Formula  Space group  Theory  Remark  DD-RSH-CAM ionization potential of the most stable surface [eV]  Electron affinity (EA) from the DD-RSH-CAM hybrid functional [eV]
Ba3SeO6(1 1 1) surface  C2/m  DD-RSH-CAM, as a correction to r2SCAN  about 1.6 eV less on a face of like energy  7.12  0.84
ordered Mg0.2Zn0.8Te(3 1 2) surface  I-4  DD-RSH-CAM, as a correction to r2SCAN  -  6.06  3.18